DFT results

Calculations on phosphorus-doped MoS2 containing 15 mol% WS2, with a dopant concentration of 10^17.95 cm⁻³, grown at 650 °C and anion share 0.67 with HSE06 defect energies in mass action (remark: an upper limit) yield a log₁₀ of the charge carried by compensating defects in e per cm³ of 12.
With DFT-r2SCAN, we obtain for rhombohedral ZrPrN2 (space group #166) (remark: 4f moments left out) a net spin moment of 0.00 Bohr magnetons per atom.